crystal, symmetry, case, theory, remark, result
wurtzite AlN, -, "complex of Ca incorporated on the Al sublattice and a N vacancy, charge -1, spin 1/2, about C1 symmetry, nucleus: N with 4 Al at 1.88 Å, 1.88 Å from the atom with the most spin", r²SCAN on HSE06 geometries, -, quadrupolar coupling constant C_Q for nitrogen-14 -0.13 MHz; Voronoi spin population of the atom 0.037 electrons
β-Si3N4, -, "Cd incorporated on the Si sublattice, charge 0, spin 1, about Cs symmetry, nucleus: N with 3 Si at 1.72 to 1.73 Å, 4.8 Å from the atom with the most spin, mean of 2 alike", r²SCAN on HSE06 geometries, -, quadrupolar coupling constant C_Q for nitrogen-14 -1.98 MHz; Voronoi spin population of the atom 0.060 electrons
wurtzite GaN, -, "complex of Fe incorporated on the Ga sublattice and a native N interstitial, charge +2, spin 2, about C1 symmetry, nucleus: N with 1 Fe at 1.93 Å and 3 Ga at 1.96 Å, 1.93 Å from the atom with the most spin", r²SCAN on HSE06 geometries, may be spin-contaminated, quadrupolar coupling constant C_Q for nitrogen-14 -0.68 MHz; Voronoi spin population of the atom 0.211 electrons
h-BN, "P63/mmc, hexagonal", "complex of N on the B site and a H interstitial defect, at the measured lattice, charge -2, spin 1/2, about C1 symmetry, nucleus: N with 3 B at 1.43 to 1.47 Å, 3.06 Å from the atom with the most spin", r²SCAN on HSE06 geometries, "the sign means little, as η is near 1", quadrupolar coupling constant C_Q for nitrogen-14 0.22 MHz